Simulation summary

According to r2SCAN, Co4PrB [P6/mmm] has a B-site Vzz of -0.37 ×10²¹ V/m², an asymmetry parameter η of the B EFG tensor of 0.61, a size of the B NMR quadrupolar coupling CQ of 0.361 MHz and a highest NQR transition frequency for B of 0.192 MHz.
At the r²SCAN+U+rVV10 level, Bi2MnCl8 [C2/m] shows a mh* (∥ layers) of 7.1 m0, a hole density-of-states effective mass of 6.0 m0, an effective density of states in the valence band at 300 K of 3.6e+20 cm⁻³, a spacing between the uppermost valence band and the next one of like spin of 0.00 eV and an absolute VBM↑–VBM↓ separation of 0.78 eV.
According to r²SCAN+U, BiWO4 [Cmcm] has a plasma energy ħω_p of 2.71 eV, a Fermi velocity vF (rms) of 7.06 ×10⁵ m/s, a product of resistivity and mean free path of 48.1 ×10⁻¹⁶ Ω m², a lowest Drude plasma frequency of 0.47 eV, a maximum Drude plasma frequency of 3.62 eV and a ρλ along the most favorable axis of 28.0 ×10⁻¹⁶ Ω m².
According to r²SCAN+rVV10, Sn2Cs2Sb2Te [C2/m] has a volume per atom of 44 Å^3/atom.
According to r²SCAN+U, MoCrLaCaO6 [Pc] has a mean Bader atomic volume of calcium of 11.6 Å^3, a mean Bader atomic volume of lanthanum of 17.2 Å^3, a mean Bader atomic volume of chromium of 7.5 Å^3, a mean Bader atomic volume of molybdenum of 10.2 Å^3 and a mean Bader atomic volume of oxygen of 12.2 Å^3.
At the r2SCAN level, TiZrO4 [C2/m] shows an elastic constant C46 of -7.9 GPa.
According to r²SCAN shifted to the HSE06 gap + SOC, NaAuO [I4/mmm] has an ordinary refractive index at 589 nm of 2.52 and a refractive index nc at 589 nm of 2.24.
According to r²SCAN+rVV10 shifted to the HSE06 gap, ReCs2I4Cl2 [C2/m] has a n(589 nm) at 4° from the a axis of 2.05, a refractive index (589 nm, 51° from c) of 2.40 and a refractive index for 589 nm light polarised at an angle of 19° to the b-axis of 2.41.